Q: What does DFT (r2SCAN) give for PmHTe (P-6m2)?
A: The average Bader volume of Pm is 18.7 Å³, the average Bader volume of H is 8.8 Å³ and the average Bader volume of Te is 35.9 Å³.

Task: estimate the r2SCAN+U result for Cs4UCl7 (C2/m).
Answer: mean atomic volume 40.2 A^3/atom

Task: estimate the DFT (r2SCAN) result for Y6NiPt (Pmc21).
Answer: magnetic moment on the nickel atom 0.08 μ_B and magnetic moment on the platinum atom 0.04 μ_B

Task: estimate the DFT (r2SCAN) result for Fe2Ni3Pt3 (Pmmm).
Answer: ρ × λ (worst axis) 12.2 ×10⁻¹⁶ Ω m² and current spin polarization 64 %

Q: What does r2SCAN+rVV10 give for ZnSeO3·H2O (P21/c)?
A: The Zn 3d orbital occupancy per atom is 9.9, the occupied Zn 3d band center relative to the valence band maximum is -4.09 eV, the H 1s orbital occupancy per atom is 0.4, the occupied H 1s band center relative to the valence band maximum is -7.28 eV, the Se 4p orbital occupancy per atom is 2.1 and the occupied Se 4p band center relative to the valence band maximum is -4.74 eV.

Q: What does DFT (r2SCAN) give for Cs3LuSb2O6 (P-3m1)?
A: The in-plane (ab) hole effective mass is 1.0 m₀ and the hole effective mass along c is 1.5 m₀.

Q: What does DFT (r2SCAN) give for Tb3CuSnS7 (P63)?
A: The mean atomic volume is 21.5 A^3/atom.

Task: estimate the hybrid DFT (HSE06) result for Cs2CeYSe4 (P-3m1).
Answer: calculated min. direct gap 2.92 eV

Q: What does DFT (r2SCAN) give for MgZnAl3 (P21/m)?
A: The real part of the dielectric constant at a wavelength of 633 nm is -41 and the ε_2 at 633 nm is 26.

Task: estimate the DFT (r2SCAN) result for MnPt2Zn2 (Cmmm).
Answer: plasma frequency 4.54 eV, RMS Fermi velocity 5.97 ×10⁵ m/s, ρλ 15.9 ×10⁻¹⁶ Ω m², ω_p,min 2.77 eV, maximum plasma frequency 5.98 eV and best-axis ρλ 9.78 ×10⁻¹⁶ Ω m²

Q: What does DFT (r2SCAN) give for Ba3Al2Sn2 (Immm)?
A: The L* value is 71, the a* is 0.00, the CIELAB b* (+ yellow, − blue) is -3 and the colour coordinate C* (CIELAB) is 3.

Q: What does DFT (r2SCAN) give for K2Au (I4/mcm)?
A: The imaginary part of the interband dielectric function at 0.5 eV is 7.9, the imaginary part of the interband dielectric function at 0.75 eV is 9.0, the imaginary part of the interband dielectric function at 1 eV is 12, the imaginary part of the interband dielectric function at 1.25 eV is 8.2, the imaginary part of the interband dielectric function at 1.5 eV is 3.8 and the imaginary part of the interband dielectric function at 2 eV is 2.1.